DFT results

| formula | case | functional | remark | result |
|---|---|---|---|---|
| antipolar orthorhombic (Pbca) ZrO<sub>2</sub> co-doped with 3.12 cat.% La and 3.12 cat.% Ta | zero pressure, one Zr<sub>30</sub>LaTaO<sub>64</sub> SQS | HSE06 on r2SCAN+rVV10 geometries | not checked against measurements | relative energy with respect to the ferroelectric Pca2_1 phase -7.3 meV per formula unit |
| Ir(Ag) Σ11 (113)/[1-10] symmetric tilt grain boundary, fcc Ir host with Ag at the boundary | solute on the roomiest Ir site, 0.86 nm² of boundary per solute atom | DFT-r2SCAN | this method missed its lab check | E<sub>seg</sub> relative to a substitutional site in bulk Ir (negative if bound) -0.44 eV |
| single Ru adatom on a coherently strained Pd bilayer on a substrate of Mo(110) | - | transition-state theory on PBEsol with r2SCAN+rVV10's prefactor | not checked against measurements; the adatom is metastable, as it's lower once it enters or rearranges the surface; the adatom is partly embedded, or the surface buckles under it; probably depends on the cell's size; the added element's arrangement is assumed | hop frequency per pathway in the easiest direction at 25 °C 0.048 s⁻¹; hop frequency per pathway in the easiest direction at 100 °C 29 s⁻¹; hop frequency per pathway in the easiest direction at 250 °C 43000 s⁻¹; hop frequency per pathway in the easiest direction at 400 °C 2.5e+06 s⁻¹ |
| amorphous Al<sub>2</sub>O<sub>3</sub> surface with OH at an areal density of 7.2 nm⁻² | O atom (bonded to O and Al of the surface) of reacted atomic O (turned into HO2 (with OH from the slab, on Al)), θ = 0.90 nm⁻² | PBEsol ΔSCF on r2SCAN+rVV10 geometries | not checked against measurements; one small patch, and a learned potential made the glass; the surface is metastable, as it has a lower form; other products may be lower; less sure, as electrons probably drifted into a level that the hole pulls down | O 1s CLS relative to O coordinated to 2 H in an isolated H<sub>2</sub>O molecule -2.50 eV |